Simulation summary

Calculations on tetragonal AcMnO4 in I41/amd with hybrid DFT (HSE06) yield a highest Mn on-site moment magnitude within atom-centered spheres of 1.55 μ_B.